Computed values

| Compound | Case | Functional | Remark | Result |
|---|---|---|---|---|
| SiMe3(OMe) adsorbed on Mo(110), with half a layer of O in threefold hollows (2×1) | coverage 0.89 per nm², intact | r²SCAN+rVV10 | at best metastable, as a reacted form is lower in r2SCAN+rVV10 | deformation energy of the surface 0.12 eV; deformation energy of the adsorbate 0.25 eV; interaction energy of the deformed adsorbate and surface -1.32 eV; nonlocal dispersion term of the adsorption energy -0.59 eV |
| Ta substituting for Ti at the (011) twin boundary in C54 TiSi2 | 3.53 solute atoms per nm², with a the shortest axis and c the longest | PBEsol + Landauer transport | the same calculation in r2SCAN missed its lab check on pure metals' clean boundaries; the solute hardly binds there; the solute's site lies off the boundary plane; may not be converged | specific resistance added to the clean boundary's 0.264 fΩ m²; specific resistance 1.05 fΩ m²; mean electron reflection probability 39.0 %; Landauer conductance per area 0.3727 ×10¹⁵ S/m² |
| gas-phase reaction [Sc(NH2)3]2 → 2 Sc(NH2)3 | - | ωB97M-V//PBE0-D3(BJ) | not checked against measurements; unsure, as CCSD(T) disagrees | dissociation enthalpy at 298 K 249.4 kJ/mol; Gibbs energy of reaction at 298 K and 1 bar 204 kJ/mol; Gibbs energy of reaction at 500 K and 1 bar 169 kJ/mol; Gibbs energy of reaction at 700 K and 1 bar 134 kJ/mol |
| In-Ga-Zn oxide (amorphous, 1:1:2 metal atomic ratio) | O atom (bonded to 1 Ga and 3 Zn; 3.28 Å from the defect) at an O vacancy holding one H (charge +1; as H on metal; the missing O was bonded to 1 In, 1 Ga and 2 Zn; nearest metals Zn at 1.9 Å, Ga at 1.9 Å, In at 2.2 Å, Zn at 2.4 Å and In at 3.4 Å) | r2SCAN meta-GGA | not checked against measurements; a learned potential made the glass; without the cell's charged background, about 0.2 eV higher per unit of positive charge; with the core hole its sign may differ | initial-state O 1s binding-energy shift (relative to its element's mean in the defect-free film) 0.43 eV; initial-state O 1s binding-energy shift (relative to the same atom without the defect) 0.25 eV |